Calculated properties

H interstitial defect in the vicinity of the orthorhombic Hf0.5Zr0.5O2(100)/a-SiO2 interface, distance to interface 2 = 2.7 Å, in a-SiO2, CN(O) = 1 at q = +1, CN(Si) = 1 and CN(Zr) = 1 at q = -1 | DFT (r2SCAN) (remark: one site in one model; a metastable level in HSE06; its depth differs with its charge; the same calculation in HSE06 missed its lab check) | defect charge transition energy (0/-1) above the valence band edge of orthorhombic Hf0.5Zr0.5O2 1.55 eV